Simulation summary

Crystal & Case & Theory & Remark & ⁹¹Zr dipolar hyperfine term T (A∥ = a$_{iso}$ + 2T) [MHz] \\
\hline
monoclinic zirconium oxide & Zr-site Rh ($\mathrm{Rh_{Zr}}$), charge +2, spin 3/2, about C1 symmetry, nucleus: Zr with 7 O at 2.03 to 2.29 Å, 3.8 Å from the atom with the most spin & PBEsol on HSE06 geometries & hardly checked against measurements for such a metal; a lower, rearranged state exists; the isotropic part lacks core polarization & 0.37 \\